Computed values

| crystal | system | theory | remark | quadrupole coupling C_Q of ⁶⁷Zn [MHz] |
|---|---|---|---|---|
| amorphous InGaZnO4 | Zn atom (bonded to 5 O; 3.98 Å from the defect) at an O vacancy (charge 0; the missing O was bonded to 3 In and 1 Ga; nearest metals Ga at 1.4 Å, In at 1.9 Å, In at 2.2 Å, In at 2.6 Å and Ga at 3.4 Å) | LAK on r2SCAN geometries | such values missed their lab check; a learned potential made the glass | 14.5 |